HSE predicts that the F–Mg complex (Fᵢ–Mg(Si)) in α-quartz silica in P3₂21 (in its lowest form at each charge) (remark: the supercell may bias an open shell's anisotropy; not checked against measurements) has an E_f(strained) − E_f(unstrained) for q = -2 at EF = E_VBM, hydrostatic ΔV/V0 = -1.5% of 72 meV, an E_f(strained) − E_f(unstrained) for q = -2 at EF = E_VBM, hydrostatic ΔV/V0 = +1.5% of -71 meV, an E_form(ε_biax = -2%) − E_form(ε_biax = 0), (001) plane, q = -2, EF = EV of 190 meV, a formation energy at -1% strain under [100] uniaxial stress relative to the unstrained crystal, charge state -2, energetically most favourable orientation, Fermi level at the valence band maximum of 23 meV and a formation energy at +1% strain under [100] uniaxial stress relative to the unstrained crystal, charge state -2, energetically most favourable orientation, Fermi level at the valence band maximum of -93 meV. r²SCAN with half a core hole gives an O atom (neighbours Zn at 1.90 Å (which has 2 O), Zn at 1.96 Å (4 O), Zn at 2.03 Å (5 O), Zn at 2.08 Å (4 O); 2.83 Å from the defect) at an O vacancy (charge 0; the missing O was bonded to 1 In and 2 Zn; nearest metals Zn at 1.2 Å, In at 1.8 Å, Zn at 2.5 Å, Zn at 3.3 Å and Zn at 3.3 Å) in amorphous 2:1:3 indium-gallium-zinc oxide (1 eV broadening, energy scale calibrated to ZnO's measured peak) (remark: such values missed their lab check; a learned potential made the glass) a X-ray absorption onset E_onset at the O K edge (0.25 Mb criterion) of 531.78 eV, an E_centroid (O K-edge XAS, 528–548 eV) of 538.57 eV, an O K-edge XAS peak position (1st of 2 peaks) of 536.8 eV and a hν at the 2nd of 2 O K-edge absorption maxima of 544.8 eV. TASK on r²SCAN geometries gives Zr-doped InGaZnO₄ (R3m, 4% of In sites, 4.9×10²⁰ cm⁻³) (crystal with Ga and Zn in separate layers, periodic array of neutral dopants, at the undoped r2SCAN lattice, no spin-orbit coupling) (remark: the same calculation in HSE06 missed its lab check) a calculated electron-induced band gap change in the pristine host (jellium model, equal carrier density) of -0.011 eV, an optical band gap widening (undoped host, same electron concentration, jellium background) of 0.714 eV, a m*e,opt of the undoped host at matched carrier density with jellium compensation of 0.367 m_0 and a bare plasma energy of the jellium-doped host at the same electron density of 1.36 eV. r²SCAN on r²SCAN+rVV10 geometries gives the reaction Si-H + HBr → Si-Br + H2 of one molecule with one Si-H bond in amorphous SiCN:H dielectric whose H atomic fraction is 21% (represented by Si₄₆N₃₂C₂₆H₂₈) (lowest found in a search over such bonds) (remark: barely checked against measurements; the glass is a bond-switching model; this glass's gap and easiest reactions may be those of defects; probably about 0.2 eV too low, to judge by coupled cluster on molecules; the molecule may have easier ways to react) an E(TS) − E(free molecule) − E(empty glass) of 0.45 eV. HSE predicts that an interstitial H atom near the interface of a HfO₂ layer on Ge(001) (5.3 Å into the Ge from interface 2, the lower (001) face of Ge against HfO2, bonded to 2 Ge at charge +1, bonded to 1 Ge at charge -1) (remark: one site in one model) has a M_tot (spin) for charge state 0 of 1 μB, a nearest-neighbour distance of the H atom (H–Ge), q = 0 of 1.677 angstrom, an IAO atomic charge of H for the defect in charge state 0 of -0.07 e and a largest atomic Hirshfeld spin population, on Ge, charge state 0 of 0.25 μB. PBEsol on HSE06 geometries predicts that the Fe–Be complex (FeGa–BeGa) in β-gallium(III) oxide in C2/m (charge -1, spin 5/2, on the Ga site with 4 O at a mean 1.84 Å and the Ga site with 6 O at a mean 2.00 Å, about C1 symmetry, nucleus: O with 1 Be at 1.69 Å, 1 Fe at 1.91 Å and 1 Ga at 1.93 Å, 1.91 Å from the atom with the most spin) has a ¹⁷O A_iso of -11.1 MHz, a ¹⁷O anisotropic hfi parameter (A∥ − a)/2 of -1.98 MHz, a CQ(¹⁷O) of 2.76 MHz and a spin density integrated over the atom's Voronoi cell of 0.254 electrons. r²SCAN+rVV10 gives the reaction BH3(g) → BH2* + H* (dissociative adsorption) at two neighbouring top atoms (bare C and bare C) on 4H-polytype SiC(0001̄) otherwise covered by H (0.98 nm² cell) (remark: its electronic state is in doubt) a change in the pre-reaction adsorption energy on including ZPE of 0.07 eV. RPBE on r²SCAN geometries gives Mg on Ti's site in amorphous Ti35Al15N50 (mean over sites) (remark: not checked against measurements; a learned potential made the glass; some hops end in hardly any well; sites were chosen for an easy hop of the host's atom) a vacancy exchange barrier with a neighboring Ti vacancy of 0.30 eV. HSE06 on r²SCAN+rVV10 geometries predicts that Pca2_1 HfO₂:Sr with 3.12% Sr on the cation sublattice and 1.56% compensating plus 3.12% uncompensated V_O on the O sublattice (stress-free, one quasi-random Hf31SrO61 cell, uniform polarization reversal with the polar and spacer layers swapping roles) (remark: not checked against measurements) has an activation barrier for ferroelectric switching of 68.8 meV per formula unit. LDA on PBEsol geometries predicts that tin atoms randomly occupying aluminum lattice sites in ruthenium aluminide in Pm3̄m (11.8 per 100 lattice sites, or 24% of the Al sites) has a g(EF), electronic density of states per atom at the Fermi level of 0.79 states/(eV atom). r²SCAN on HSE06 geometries gives F on O's site next to F on O's site in HfO2 in Pca21 (charge -1, spin 1/2, on the O site with 3 Hf at a mean 2.10 Å and the O site with 4 Hf at a mean 2.18 Å, about C1 symmetry, nucleus: Hf with 5 O at 2.10 to 2.21 Å and 2 F at 2.12 to 2.20 Å, 3.44 Å from the atom with the most spin) (remark: this charge is never the stable one; the electron may be partly the host's own) a spin density integrated over the atom's Voronoi cell of 0.174 electrons. HSE06 (relaxed in HSE06) predicts that H interstitial in amorphous In-Al-Zn-O (In:Al:Zn = 3:1:2) (154-atom sample no. 1, Fermi level at the conduction band minimum, against ½H2) (remark: a learned potential made the glass; the activation energy is too high, to judge by measurements on In-Ga-Zn oxides) has a formation energy of the most stable site plus percolation barrier for migration, charge +1 of 0.27 eV. r²SCAN with half a core hole gives an O atom (neighbours In at 2.00 Å (which has 4 O), In at 2.08 Å (5 O), In at 2.11 Å (5 O)) in indium zinc oxide (amorphous, 2 In per 1 Zn) (defect-free, quenched sample 7, 1 eV broadening, energy scale calibrated to ZnO's measured peak) (remark: such values missed their lab check; a learned potential made the glass) a X-ray absorption onset E_onset at the O K edge (0.25 Mb criterion) of 530.74 eV, an E_centroid (O K-edge XAS, 528–548 eV) of 538.47 eV, an O K-edge XAS peak position (1st of 3 peaks) of 532.2 eV, a hν at the 2nd of 3 O K-edge absorption maxima of 536.7 eV and an energy position of peak 3 of 3 in the O K-edge absorption spectrum of 544.4 eV. r²SCAN predicts that a Zn atom (bonded to 4 O; 3.37 Å from the defect) at an O vacancy holding one H (charge -1; as H on metal; the missing O was bonded to 2 In and 2 Zn; nearest metals Zn at 1.8 Å, Zn at 2.0 Å, In at 2.3 Å, In at 2.7 Å and Zn at 3.4 Å) in amorphous In-Zn oxide (In:Zn = 1:5) (remark: such values missed their lab check; a learned potential made the glass; it may ionize in a larger cell; metals trap two of the electrons, and in HSE06 such forms are almost never as stable as charge +1) has a ⁶⁷Zn NMR quadrupolar coupling parameter C_Q of 14.1 MHz and an EFG tensor asymmetry of 0.20. RPBE ΔSCF on r²SCAN+rVV10 geometries predicts that a surface Mo atom (bonded to 10 Mo, and to Si of the adsorbate; level with the adsorbate-free surface's top heavy atom; one of 2 alike) beside intact adsorbed SiF2 on bare Mo(110) (coverage 0.89 per nm²) (remark: its lab check passed, but had no case like this) has a Mo 3d5/2 BE (vs. EF, one-point calibration to experiment) of 227.56 eV and a ΔEB(Mo 3d5/2) relative to the substrate line of -0.34 eV. optB86b-vdW on r²SCAN geometries predicts that Sc migration by the vacancy mechanism in NbB2 in P6/mmm (on Nb's site, paired with a vacancy of Nb) (remark: not checked against measurements) has an impurity–vacancy binding energy (positive if attractive) of 0.02 eV. r²SCAN gives an Co atom inserted into amorphous HfAl₂O₅ (charge +2, mean over cells) (remark: a learned potential made the glass) a Bader charge of Co at the start of migration of 1.31 e, a M_tot (initial state of migration) of 3 μB, a dNN(Co) in the initial state of migration of 1.92 angstrom and a strain energy of the amorphous host at the initial state of the hop of 2.23 eV. optB88-vdW//rev-vdW-DF2 predicts that the reaction Hf(CH3O)(MeCp)2(CH3)* + H* → Hf(MeCp)2(CH3)* + CH3OH* on Si-terminated HfSi(210) (axes b < c < a) (remark: this method puts whole depositions too far uphill) has an energy change of the surface reaction, each species adsorbed on its own of 0.71 eV. r²SCAN+rVV10 predicts that AbC BaC-stacked PtSSe on PtS₂, with PtSSe ordered Se-Pt-S from the bottom (sites lettered from the bottom, anions in capitals, strained to a common lattice) (remark: not checked against measurements) has a VBM relative to the vacuum level above (at 0.23 of the way from Γ to K) of -6.556 eV, a layer-projected weight of the valence band maximum (VBM) on layer 1 from the bottom of 22 %, a layer-projected weight of the valence band maximum (VBM) on layer 2 from the bottom of 78 %, an energy of the conduction band bottom at 0.50 of the Γ-to-M distance, measured from the vacuum level above of -5.376 eV, a CBM weight on layer 1 from the bottom of 81 % and a CBM weight on layer 2 from the bottom of 19 %. r²SCAN on HSE06 geometries gives the N–N complex (NO–NO) in sinoite (disilicon dinitride oxide) (charge +1, spin 1/2, about Cs symmetry, nucleus: N with 1 N at 1.37 Å and 2 Si at 1.84 Å, part of the defect, 1.37 Å from the atom with the most spin) a ¹⁴N nuclear quadrupole coupling constant of 3.91 MHz and a spin density integrated over the atom's Voronoi cell of 0.391 electrons. LAK on r²SCAN geometries predicts that a Zn atom (neighbours O at 1.98, 1.99 and 2.01 Å; H at 1.76 Å; nearest metal Zn at 2.96 Å; 1.76 Å from the defect) at an O vacancy holding two H (charge +2; as one H on metal and a hydroxyl; the missing O was bonded to 1 In and 3 Zn; nearest metals Zn at 1.9 Å, Zn at 2.0 Å, In at 2.2 Å, Zn at 2.2 Å and Zn at 2.8 Å) in indium zinc oxide (amorphous, 1 In per 2 Zn) (remark: such values missed their lab check; a learned potential made the glass) has a ⁶⁷Zn NMR quadrupolar coupling parameter C_Q of -17.2 MHz and an EFG tensor asymmetry of 0.69. r²SCAN+rVV10 gives one S atom on free-standing monolayer h-BN, four-atom hole around one B (that B and its three neighbours removed) (remark: r2SCAN+rVV10 missed the one such barrier measured; bonds of the sheet break open; only between two bound sites, not for getting free; leaving the opening costs more) an Ea for sheet penetration from the landing site of 0.46 eV. HSE06 ΔSCF on r²SCAN geometries gives a hydroxyl's O at interstitial H (charge -1; with two electrons trapped on metals) in amorphous In-Ga oxide (In:Ga = 1:5) (remark: a learned potential made the glass; without the cell's charged background, about 0.2 eV higher per unit of positive charge; some sites may ionize in a larger cell; some sites aren't minima in HSE06; most sites include a lasting rearrangement of the glass; most sites are probably less stable than at charge +1) an O 1s core-level shift (CLS) averaged over 33 sites and referenced to the mean O binding energy in the defect-free film of 0.82 eV, a minimum ΔEB(O 1s) over 33 sites, referenced to the mean for O in the defect-free film of 0.14 eV, a highest of 33 site-resolved oxygen 1s binding-energy shifts, with the oxygen mean in the defect-free film taken as zero of 1.97 eV, an O 1s core-level shift (CLS) averaged over the 11 sites with 2 Ga as bonded neighbours and referenced to the mean O binding energy in the defect-free film of 0.96 eV, an O 1s core-level shift (CLS) averaged over the 4 sites with 3 Ga as bonded neighbours and referenced to the mean O binding energy in the defect-free film of 1.16 eV and a relative O 1s binding energy (O mean in the defect-free film set to zero), mean across the 12 sites with 1 In + 1 Ga coordination of 0.61 eV. LAK ΔSCF on r²SCAN geometries gives the metal atom (of those within 4 Å) whose 1s level changes most at interstitial H (charge +1) in amorphous In-Ga-Zn oxide (In:Ga:Zn = 1:2:1) (remark: not checked against measurements; a learned potential made the glass; without the cell's charged background, about 0.2 eV higher per unit of positive charge; some sites include a lasting rearrangement of the glass) a Zn 2p core-level shift (CLS) from the mean Zn 2p BE of the defect-free film, maximum across the 13 sites that are Zn of 0.97 eV.